DFT results

r2SCAN molecular dynamics run on rearranged form of fluorinated rutile TiO2(110), with terminal F and bridging F, recoil ejection of F from the surface, outermost F atom with 1 F-Ti bond to the surface, recoil along the outward surface normal, 1.15 nm² cell, 0 K (remark: not checked against measurements; from the kinematics of one elastic head-on hit from behind, so not a sputtering threshold) finished: min. He ion impact energy for threshold recoil = 11.1 eV, min. Ne ion impact energy for threshold recoil = 6.38 eV, min. Ar ion impact energy for threshold recoil = 7.30 eV, min. Kr ion impact energy for threshold recoil = 10.6 eV, min. Xe ion impact energy for threshold recoil = 14.4 eV, threshold incident electron energy Eth for knock-on ejection = 52.5 keV
r2SCAN molecular dynamics run on initially bare TiN(100), then modified (N replaced by 2 O: 5.6 per nm²), recoil ejection of O from the surface, kick along the outward normal to the O atom, which has 4 O-Ti bonds to the surface and lies 2.09 Å below the highest atom, 0.71 nm² cell at 0 K (remark: not checked against measurements; from the kinematics of one elastic head-on hit from behind, so not a sputtering threshold) finished: min. He ion impact energy for threshold recoil = 16.5 eV, min. Ne ion impact energy for threshold recoil = 10.7 eV, min. Ar ion impact energy for threshold recoil = 13.0 eV, min. Kr ion impact energy for threshold recoil = 19.7 eV, min. Xe ion impact energy for threshold recoil = 27.3 eV, threshold incident electron energy Eth for knock-on ejection = 72.1 keV
r2SCAN molecular dynamics run on Si(100)-(2×1), with one H on each dimer atom, then modified (added HF: 2.5 per nm²), recoil ejection of F from the surface, kick along the outward normal to the F atom, which has 1 F-Si bond to the surface and is outermost, 1.18 nm² cell at 0 K (remark: this method missed its lab check on differences between elements' cohesive energies; may be off, as the trajectory didn't conserve energy well; from the kinematics of one elastic head-on hit from behind, so not a sputtering threshold) finished: min. He ion impact energy for threshold recoil = 8.66 eV, min. Ne ion impact energy for threshold recoil = 4.98 eV, min. Ar ion impact energy for threshold recoil = 5.70 eV, min. Kr ion impact energy for threshold recoil = 8.26 eV, min. Xe ion impact energy for threshold recoil = 11.3 eV, threshold incident electron energy Eth for knock-on ejection = 41.4 keV
r2SCAN molecular dynamics run on initially bare monoclinic HfO2(-111), then modified (O replaced by S: 6.9 per nm²), recoil ejection of Hf from the surface, kick along the outward normal to the Hf atom, which has 5 Hf-S bonds to the surface and lies 1.21 Å below the highest atom, 1.31 nm² cell at 0 K (remark: not checked against measurements; it passes close to another atom; from the kinematics of one elastic head-on hit from behind, so not a sputtering threshold) finished: min. He ion impact energy for threshold recoil = 183 eV, min. Ne ion impact energy for threshold recoil = 42.9 eV, min. Ar ion impact energy for threshold recoil = 26.2 eV, min. Kr ion impact energy for threshold recoil = 18.0 eV, min. Xe ion impact energy for threshold recoil = 16.0 eV, threshold incident electron energy Eth for knock-on ejection = 740 keV
r2SCAN molecular dynamics run on adsorbate-free Ni(111), recoil ejection of Ni from the surface, kick along the outward normal to the outermost Ni, 9 Ni-Ni bonds to the surface, 0.62 nm² cell at 0 K (remark: this method missed its lab check on differences between elements' cohesive energies; from the kinematics of one elastic head-on hit from behind, so not a sputtering threshold) finished: min. He ion impact energy for threshold recoil = 25.9 eV, min. Ne ion impact energy for threshold recoil = 8.14 eV, min. Ar ion impact energy for threshold recoil = 6.43 eV, min. Kr ion impact energy for threshold recoil = 6.40 eV, min. Xe ion impact energy for threshold recoil = 7.26 eV, threshold incident electron energy Eth for knock-on ejection = 145 keV
r2SCAN molecular dynamics run on MgO(100) with each replaced O exchanged for 2 F, 2.8 per nm², starting from the bare surface, recoil ejection of F from the surface, primary knock-on atom F, 2.01 Å deeper than the outermost atom, 4 F–Mg bonds to the slab, directed along the normal toward vacuum, 1.41 nm² cell, 0 K (remark: not checked against measurements; it passes close to another atom; a weaker kick sends it skimming sideways, and might free it in the end; from the kinematics of one elastic head-on hit from behind, so not a sputtering threshold) finished: min. He ion impact energy for threshold recoil = 28.8 eV, min. Ne ion impact energy for threshold recoil = 16.6 eV, min. Ar ion impact energy for threshold recoil = 18.9 eV, min. Kr ion impact energy for threshold recoil = 27.4 eV, min. Xe ion impact energy for threshold recoil = 37.4 eV, threshold incident electron energy Eth for knock-on ejection = 127 keV
r2SCAN molecular dynamics run on copper (111) (clean starting surface, added hydrogen coverage 9.1 nm⁻²), recoil ejection of H from the surface, outward normal impulse on an outermost hydrogen atom bound to the surface via 3 copper neighbors, 0.66 nm² simulation cell at 0 K (remark: this method missed its lab check on differences between elements' cohesive energies; from the kinematics of one elastic head-on hit from behind, so not a sputtering threshold) finished: min. He ion impact energy for threshold recoil = 4.13 eV, min. Ne ion impact energy for threshold recoil = 14.6 eV, min. Ar ion impact energy for threshold recoil = 27.6 eV, min. Kr ion impact energy for threshold recoil = 56.5 eV, min. Xe ion impact energy for threshold recoil = 87.7 eV, threshold incident electron energy Eth for knock-on ejection = 1.22 keV
r2SCAN molecular dynamics run on aluminum (100) (clean starting surface, added fluorine coverage 6.3 nm⁻²), recoil ejection of F from the surface, outermost F atom with 1 F-Al bond to the surface, recoil along the outward surface normal, 1.27 nm² cell, 0 K (remark: this method missed its lab check on differences between elements' cohesive energies; from the kinematics of one elastic head-on hit from behind, so not a sputtering threshold) finished: min. He ion impact energy for threshold recoil = 14.0 eV, min. Ne ion impact energy for threshold recoil = 8.04 eV, min. Ar ion impact energy for threshold recoil = 9.19 eV, min. Kr ion impact energy for threshold recoil = 13.3 eV, min. Xe ion impact energy for threshold recoil = 18.2 eV, threshold incident electron energy Eth for knock-on ejection = 65.4 keV
r2SCAN molecular dynamics run on F-covered AlN(0001), θ = 0.75 per top Al atom, recoil ejection of Al from the surface, Al launched straight out along the surface normal, 3×Al-N + 2×Al-F bonds, 1.69 Å under the highest atom, A = 1.00 nm², T = 0 K (remark: not checked against measurements; it passes close to another atom; from the kinematics of one elastic head-on hit from behind, so not a sputtering threshold) finished: min. He ion impact energy for threshold recoil = 38.9 eV, min. Ne ion impact energy for threshold recoil = 17.9 eV, min. Ar ion impact energy for threshold recoil = 18.2 eV, min. Kr ion impact energy for threshold recoil = 23.8 eV, min. Xe ion impact energy for threshold recoil = 31.0 eV, threshold incident electron energy Eth for knock-on ejection = 183 keV
r2SCAN molecular dynamics run on molybdenum (100) (clean starting surface, added sulfur coverage 1.3 nm⁻²), recoil ejection of Mo from the surface, out-of-plane outward kick to Mo, surface bonds 9 Mo-Mo and 1 Mo-S, 1.42 Å below the highest atom, 0.79 nm² cell, T 0 K (remark: this method missed its lab check on differences between elements' cohesive energies; may be off, as the trajectory didn't conserve energy well; r2SCAN probably overstates the slab's magnetism; it probably has to squeeze past another atom; from the kinematics of one elastic head-on hit from behind, so not a sputtering threshold) finished: min. He ion impact energy for threshold recoil = 47.4 eV, min. Ne ion impact energy for threshold recoil = 12.7 eV, min. Ar ion impact energy for threshold recoil = 8.78 eV, min. Kr ion impact energy for threshold recoil = 7.32 eV, min. Xe ion impact energy for threshold recoil = 7.47 eV, threshold incident electron energy Eth for knock-on ejection = 255 keV
r2SCAN molecular dynamics run on initially bare cubic TaN(100), then modified (N replaced by O: 5.2 per nm²), recoil ejection of O from the surface, kick along the outward normal to the O atom, which has 2 O-Ta bonds to the surface and is outermost, 0.77 nm² cell at 0 K (remark: not checked against measurements; r2SCAN probably overstates the slab's magnetism; from the kinematics of one elastic head-on hit from behind, so not a sputtering threshold) finished: min. He ion impact energy for threshold recoil = 13.9 eV, min. Ne ion impact energy for threshold recoil = 8.99 eV, min. Ar ion impact energy for threshold recoil = 10.9 eV, min. Kr ion impact energy for threshold recoil = 16.5 eV, min. Xe ion impact energy for threshold recoil = 22.9 eV, threshold incident electron energy Eth for knock-on ejection = 61.1 keV
r2SCAN molecular dynamics run on bare tetragonal SrTiO3(001), TiO2-ended, recoil ejection of O from the surface, kick along the outward normal to the O atom, which has 2 O-Sr and 2 O-Ti bonds to the surface and is outermost, 1.21 nm² cell at 0 K (remark: not checked against measurements; from the kinematics of one elastic head-on hit from behind, so not a sputtering threshold) finished: min. He ion impact energy for threshold recoil = 15.6 eV, min. Ne ion impact energy for threshold recoil = 10.1 eV, min. Ar ion impact energy for threshold recoil = 12.2 eV, min. Kr ion impact energy for threshold recoil = 18.5 eV, min. Xe ion impact energy for threshold recoil = 25.7 eV, threshold incident electron energy Eth for knock-on ejection = 68.1 keV